crystal & symmetry & method & dip position in the reflection spectrum [nm] & R$_{min}$ at the reflectivity dip [%] \\
\hline
HfZrNiIr & F-43m & r²SCAN & 500 & 36 \\